transition-state theory on rev-vdW-DF2//r²SCAN+rVV10 predicts that the reaction [CH3O3S]* + Ru(tmm)(CO)3 → [CH3O3S]Ru(tmm)(CO)2* + CO (Ru(tmm)(CO)3 = tricarbonyl(trimethylenemethane)ruthenium) at a full inhibitor layer of methanesulfonic acid (bound by MeSO3H + NH2* → CH3SO3* + NH3; 3.4 per nm²), less one molecule per cell, on amorphous Si₃N₄ with surface densities of 4.3 NH₂ and 4.3 NH per nm² (surface cell area 1.16 nm², p = 10 Pa) (remark: not checked against measurements; an unconfirmed saddle; its edge-sharing tetrahedra may be unusually reactive; one patch of a glass that a learned potential made; the slab has a lower form; with estimated vibrations) has an activation energy of the reaction from the adsorbed state, from the local Arrhenius slope at 250 °C of 1.88 eV, a log10(k/s⁻¹) from the adsorbed state at 250 °C of -4.6, a common logarithm of the rate coefficient for the reverse process (per second) at 250 °C of 8.4 and a log10 γ (γ = reaction probability per collision) at 250 °C of -17.7.
transition-state theory on optB88-vdW//r²SCAN+rVV10 gives the reaction Mo(MeCp)(CO)2(NO) → O* + C8H7MoNO2* (Mo(MeCp)(CO)2(NO) = dicarbonyl(methylcyclopentadienyl)(nitrosyl)molybdenum) at a full inhibitor layer of butanethiol (bound by BuSH → C4H9* + S* + ½ H2; 2.7 per nm²) on bare W(110) (1.48 nm² cell, gas at 10 Pa) (remark: not checked against measurements; from a constrained structure, not a true saddle; its electronic state is in doubt; the inhibitors move aside, over an unknown barrier; the top may be a constrained point on the way into the layer; with estimated vibrations) an activation energy of the reaction from the adsorbed state, from the local Arrhenius slope at 250 °C of 0.83 eV, a log10(k/s⁻¹) from the adsorbed state at 250 °C of 4.1, a common logarithm of the rate coefficient for the reverse process (per second) at 250 °C of -28.9 and a log10 γ (γ = reaction probability per collision) at 250 °C of -5.8.
transition-state theory on HSE06-D3(BJ)//r²SCAN+rVV10 predicts that the reaction O-H* + SiMe2(NMe2)2 → O-SiMe2(NMe2)* + HNMe2 (SiMe2(NMe2)2 = bis(dimethylamino)dimethylsilane) on methylated amorphous SiO₂ with 2.8 Si-CH₃/nm² and 1.4 OH/nm² (model of SiOCH) (surface cell area 1.45 nm², p = 10 Pa) (remark: r2SCAN+rVV10 missed its lab check on sticking probabilities; one patch of a glass that a learned potential made; the slab may have a lower form) has an activation energy of the reaction from the adsorbed state, from the local Arrhenius slope at 250 °C of 0.68 eV, a log10(k/s⁻¹) from the adsorbed state at 250 °C of 4.5, a common logarithm of the rate coefficient for the reverse process (per second) at 250 °C of -1.8 and a log10 γ (γ = reaction probability per collision) at 250 °C of -5.5.
transition-state theory on optB88-vdW//r²SCAN+rVV10 gives the reaction [C4H9S]* + Mo(cht)(CO)3 → [C4H9S]Mo(cht)(CO)2* + CO (Mo(cht)(CO)3 = tricarbonyl(cycloheptatriene)molybdenum) at a full inhibitor layer of butanethiol (bound by BuSH → C4H9S* + ½ H2; 5.6 per nm²) on pristine TiN(100) (surface cell area 1.78 nm², p = 10 Pa) (remark: not checked against measurements; from a constrained structure, not a true saddle; its electronic state is in doubt; the reference layer relaxed to a lower form; with estimated vibrations) an activation energy of the reaction from the adsorbed state, from the local Arrhenius slope at 250 °C of 5.37 eV and a log10(k/s⁻¹) from the adsorbed state at 250 °C of -40.9.
transition-state theory on rev-vdW-DF2//r²SCAN+rVV10 gives the reaction O-H* + Ti(NMe2)4 → O-Ti(NMe2)3* + HNMe2 (Ti(NMe2)4 = tetrakis(dimethylamido)titanium) on amorphous Al2O3 with 7.2 OH per nm² (1.11 nm² cell, gas at 10 Pa) (remark: this method missed its lab check on sticking probabilities; one patch of a glass that a learned potential made; other bonds change too; the slab has a lower form) an activation energy of the reaction from the adsorbed state, from the local Arrhenius slope at 250 °C of 0.24 eV, a log10(k/s⁻¹) from the adsorbed state at 250 °C of 9.1, a common logarithm of the rate coefficient for the reverse process (per second) at 250 °C of 11.8 and a log10 γ (γ = reaction probability per collision) at 250 °C of -1.9.
transition-state theory on rev-vdW-DF2//r²SCAN+rVV10 gives the reaction [C6H6N]* + HfI4 → I* + [C6H6N]HfI3 at a full inhibitor layer of aniline (bound by aniline + OH* → C6H6N* + H2O; 4.2 per nm²), less one molecule per cell, on amorphous HfO₂ with 6.7 OH/nm² (surface cell area 1.19 nm², p = 10 Pa) (remark: not checked against measurements; from a constrained structure, not a true saddle; one patch of a glass that a learned potential made; the constraint may raise the top; with estimated vibrations) an activation energy of the reaction from the adsorbed state, from the local Arrhenius slope at 250 °C of 0.88 eV, a log10(k/s⁻¹) from the adsorbed state at 250 °C of 3.8 and a log10 γ (γ = reaction probability per collision) at 250 °C of -9.8.
transition-state theory on optB88-vdW//r²SCAN+rVV10 predicts that the reaction Mo(NtBu)2(NMe2)2 → Mo(NtBu)(NMe2)2* + NtBu* (Mo(NtBu)2(NMe2)2 = bis(tert-butylimido)bis(dimethylamido)molybdenum) at a full inhibitor layer of acetic acid (bound by AcOH → C2H3O* + O* + ½ H2; 3.9 per nm²) on pristine Mo(110) (surface cell area 1.54 nm², p = 10 Pa) (remark: not checked against measurements; an unconfirmed saddle; the inhibitors move aside, over an unknown barrier; with estimated vibrations) has an activation energy of the reaction from the adsorbed state, from the local Arrhenius slope at 250 °C of 1.53 eV, a log10(k/s⁻¹) from the adsorbed state at 250 °C of -5.3, a common logarithm of the rate coefficient for the reverse process (per second) at 250 °C of -0.4 and a log10 of the site-normalized forward reaction rate in s⁻¹ at 250 °C, treating the reaction as irreversible of -10.2.
transition-state theory on r²SCAN+rVV10 gives the reaction Hf(MeCp)2Me(OMe) → C14H19HfO* + H* (by C-H scission; Hf(MeCp)2Me(OMe) = methoxo(methyl)bis(methylcyclopentadienyl)hafnium) at a full inhibitor layer of 3-hexyne (bound by hexyne → C6H9* + ½ H2; 3.2 per nm²) on pristine Ru(0001) (surface cell area 1.57 nm², p = 10 Pa) (remark: not checked against measurements; with estimated vibrations) an activation energy of the reaction from the adsorbed state, from the local Arrhenius slope at 250 °C of 1.80 eV, a log10 of the frequency factor for reaction of the adsorbed molecule in s⁻¹ at 250 °C of 10.5, a log10(k/s⁻¹) from the adsorbed state at 250 °C of -6.9 and a log10 γ (γ = reaction probability per collision) at 250 °C of -19.6.
transition-state theory on rev-vdW-DF2//r²SCAN+rVV10 gives the reaction HexSH → C6H13S* + H* (by S-H scission; HexSH = hexanethiol) on bare Cu(111) (0.88 nm² cell, gas at 10 Pa) (remark: this method missed its lab check on sticking probabilities; crowded by its periodic images) an activation energy of the reaction from the adsorbed state, from the local Arrhenius slope at 250 °C of 0.35 eV and a log10(k/s⁻¹) from the adsorbed state at 250 °C of 9.9.
transition-state theory on r²SCAN+rVV10 predicts that the reaction [C6H5N]H* + Hf(NMe2)4 → [C6H5N]Hf(NMe2)3* + HNMe2 (Hf(NMe2)4 = tetrakis(dimethylamido)hafnium) at a full inhibitor layer of aniline (bound by aniline → C6H6N* + ½ H2; 2.0 per nm²), less one molecule per cell, on pristine Co(0001) (surface cell area 1.47 nm², p = 10 Pa) (remark: not checked against measurements; with estimated vibrations) has an activation energy of the reaction from the adsorbed state, from the local Arrhenius slope at 250 °C of 0.43 eV, a log10 of the frequency factor for reaction of the adsorbed molecule in s⁻¹ at 250 °C of 9.9, a log10(k/s⁻¹) from the adsorbed state at 250 °C of 5.8, a common logarithm of the rate coefficient for the reverse process (per second) at 250 °C of 4.6, an Arrhenius activation energy for product desorption into the gas phase at 250 °C of 0.48 eV and a log10(A_des / s⁻¹) for the gaseous product at 250 °C of 16.8.
transition-state theory on rev-vdW-DF2//r²SCAN+rVV10 predicts that the reaction C3H9OSi* + H2 → C3H10OSi + H* at a full inhibitor layer of (dimethylamino)trimethylsilane (bound by SiMe3(NMe2) + H* → SiC3H9* + C2H7N; 3.9 per nm²) on amorphous Ta₂O₅ with 4.7 OH/nm² (surface cell area 1.27 nm², p = 10 Pa) (remark: r2SCAN+rVV10 missed its lab check on layers' densities and losses; one patch of a glass that a learned potential made; the slab has a lower form) has an activation energy of the reaction from the adsorbed state, from the local Arrhenius slope at 250 °C of 1.61 eV, a log10(k/s⁻¹) from the adsorbed state at 250 °C of -5.9 and a log10 γ (γ = reaction probability per collision) at 250 °C of -18.6.
transition-state theory on optB88-vdW//r²SCAN+rVV10 gives the reaction O-H* + Hf(MeCp)2Me2 → O-Hf(MeCp)2Me* + CH4 (Hf(MeCp)2Me2 = dimethylbis(methylcyclopentadienyl)hafnium) on amorphous TiO₂ with 4.1 OH/nm² (surface cell area 1.46 nm², p = 10 Pa) (remark: r2SCAN+rVV10 missed its lab check on sticking probabilities; one patch of a glass that a learned potential made) an activation energy of the reaction from the adsorbed state, from the local Arrhenius slope at 250 °C of 0.23 eV, a log10(k/s⁻¹) from the adsorbed state at 250 °C of 9.5, a common logarithm of the rate coefficient for the reverse process (per second) at 250 °C of -10.6 and a log10 γ (γ = reaction probability per collision) at 250 °C of 0.0.
transition-state theory on r²SCAN+rVV10 gives the reaction O-H* + Ru(EtCp)2 → O-Ru(EtCp)* + EtCpH (Ru(EtCp)2 = bis(ethylcyclopentadienyl)ruthenium) at a full inhibitor layer of ethanol (bound by EtOH + OH* → C2H5O* + H2O; 4.5 per nm²), less one molecule per cell, on hydroxylated ZrO₂(1̄11) in the monoclinic phase, with 4.5 bridging OH/nm² (surface cell area 1.33 nm², p = 10 Pa) (remark: not checked against measurements; with estimated vibrations) an activation energy of the reaction from the adsorbed state, from the local Arrhenius slope at 250 °C of 2.31 eV, a log10 of the frequency factor for reaction of the adsorbed molecule in s⁻¹ at 250 °C of 12.5, a log10(k/s⁻¹) from the adsorbed state at 250 °C of -9.7, a common logarithm of the rate coefficient for the reverse process (per second) at 250 °C of 8.3, an Arrhenius activation energy for product desorption into the gas phase at 250 °C of 0.96 eV and a log10(A_des / s⁻¹) for the gaseous product at 250 °C of 20.0.